Computed values

ordered Sn0.4Si0.2Ge0.4 (R3m), at 8 GPa by r2SCAN meta-GGA -> calculated bandgap 0.00 eV
Sc3Ru2Au (P4/mmm) by r2SCAN meta-GGA -> calculated bandgap 0.00 eV
BaSrGe (F-43m) by DFT-LDA (remark: doubtful: the gap is so narrow that the bands may be crossed or inverted) -> calculated bandgap 0.02 eV
B2NP (Pmc21) by GAM -> calculated bandgap 1.19 eV